DFT results

Q: What does DFT-PBEsol give for tetragonal RuCoNiSi6 (I4mm) (at 6 GPa)?
A: The volume is 12.9 Å³ per atom.

Experiment gives Si (Fd-3m) a Poisson's ratio of 0.22 (polycrystal, polysilicon). Experiment gives Si (cubic, Fd-3m) a Knoop hardness of 1150 kgf/mm² (298 K). Experiment gives Si (phase not stated) a shear modulus of 66.5 GPa (isotropic average) and a Young's modulus of 165 GPa (melt-infiltrated phase in composite matrix, nanoindentation).
Task: estimate the DFT-PBEsol result for hexagonal diamond Si.
Answer: shear modulus (VRH average) 60.51 GPa, VRH Young's modulus 149.4 GPa, energy difference ΔE relative to the diamond-type (A4) structure 9.49 meV/atom, Poisson's ratio νH in the Hill approximation 0.235 and Vickers hardness HV from an empirical formula 9.137 GPa

Q: What does rev-vdW-DF2 give for orthorhombic MoReS3Se (Pmm2) (-2.4% biaxial strain in the (010) plane)?
A: The unit cell dimension a is 3.084 angstrom, the b-axis lattice constant is 12.70 angstrom, the c-axis lattice parameter is 5.399 angstrom, the ρ is 7.181 g/cm^3, the avg. NN distance rNN is 2.418 angstrom and the shortest Se–neighbor distance in the first coordination shell is 2.533 angstrom.

Task: estimate the DFT-PBE result for orthorhombic ordered Sn0.25Si0.75 (Pmma) (+4.5% uniaxial strain along [010]).
Answer: distance from Si to its farthest first-shell neighbor 2.605 angstrom and average transverse strain -1.304 %

Q: What does DFT (LDA) give for monoclinic Ge2SiN4 (P2_1/m) (+3% biaxial strain in the (001) plane)?
A: The computed bandgap energy is 2.61 eV.

Q: What does DFT-PBEsol give for PtPdAuCd (P2/m)?
A: The shortest Au–neighbor distance in the first coordination shell is 2.819 angstrom and the distance from Au to its farthest first-shell neighbor is 2.888 angstrom.

Task: estimate the PBEsol+D3 result for monoclinic Ag3Cu3Sn2 (Pm) (+1.6% uniaxial strain along [001]).
Answer: N(E) within ~0.4 eV of EF 0.258 states/eV per atom

Task: estimate the PET-OMAD-S (machine-learned potential) result for orthorhombic ordered Sc0.25In0.5Al0.25N (Cmmm).
Answer: compression modulus 199 GPa